Calculated properties

Calculations on a (1 1 0)-oriented surface of zinc-blende gallium arsenide (slab thickness = 10.0 Å) with HSE06@PBE yield an E_vac − E_CBM of 3.96 eV. In the lab, it shows an electron affinity of 4.07 eV (single crystal, (110) face, photoelectric threshold minus gap).
With r2SCAN, we obtain for a two-dimensional (2D) nanosheet of ordered W0.5Mo0.5SSe in No. 8 (1L nanosheet) an E_vac − E_VBM of 5.68 eV.
With TPSS, we obtain for the neutral point defect V(B) in Na3BN2 in No. 14 (24 atoms per supercell) a net spin magnetisation per cell of 1 Bohr magnetons.
With PBEsol, we obtain for a neutral Si vacancy (site 3 of 3) in SnGe2Si3N8 in Pm (28-atom cell) (remark: doubtful: the moment doesn't fit the electron count, so bands are partly filled on this k-mesh) a theoretical width of the largest electronic gap close to E_F of 1.463 eV and a theoretical gap between the highest occupied and lowest unoccupied levels of 0.000 eV.